Calculated properties

crystal  theory  remark  ion-relaxed inverse interfacial capacitance Ci⁻¹ [m²/F]  relaxed-ion EOT penalty [Å]
trigonal Si3N4 (10-10) grown on orthorhombic SrRuO3 (100)  r2SCAN+rVV10  an idealized interface; this method failed its lab check  -1.0  -0.3
cubic SrF2 (110) grown on orthorhombic SrRuO3 (100)  r2SCAN+rVV10  an idealized interface; this method failed its lab check  -0.7  -0.2
monoclinic Al2O3 (100) grown on tetragonal RuO2 (101)  r2SCAN+rVV10  an idealized interface; this method failed its lab check  1.1  0.4
tetragonal MgF2 (101) grown on cubic Pd (111)  r2SCAN+rVV10  an idealized interface; this method failed its lab check  -1.7  -0.6
tetragonal LaOF (101) grown on tetragonal WSi2 (110)  r2SCAN+rVV10  an idealized interface; this method failed its lab check  -0.1  0.0
tetragonal HfO2 (001) (distorted by relaxation) grown on cubic HfN (100)  r2SCAN+rVV10  an idealized interface; this method failed its lab check  -0.1  0.0
monoclinic Y2SiO5 (20-1) grown on phosphorene, which rearranged  r2SCAN+rVV10  an idealized interface; this method failed its lab check  1.3  0.5
rhombohedral Al2O3 (0001) grown on cubic Fe (111)  r2SCAN+rVV10  an idealized interface; this method failed its lab check  0.3  0.1
cubic MgO (100) grown on cubic FeCo (110)  r2SCAN+rVV10  an idealized interface; this method failed its lab check  -1.7  -0.6
cubic La2Zr2O7 (110) grown on cubic Pd (110)  r2SCAN+rVV10  an idealized interface; this method failed its lab check  3.0  1.0
rhombohedral Al2O3 (0001) grown on cubic Rh (111)  r2SCAN+rVV10  an idealized interface; this method failed its lab check  -1.3  -0.5
rhombohedral YOF (01-12) grown on cubic Au (111)  r2SCAN+rVV10  an idealized interface; this method failed its lab check  0.7  0.2